Mn2SbI (space group P4mm); r²SCAN+rVV10; magnetic moment per atom 0.00 Bohr magnetons per atom
Ti2B2C (space group R-3m); DFT-PBE; magnetic moment per atom 0.00 Bohr magnetons per atom
BaLa2S6 (space group Pmn21); r²SCAN+rVV10; V/N 25.1 Å³ per atom
Na2AgI4 (space group P1); DFT-r2SCAN; calculated E_g^dir 1.60 eV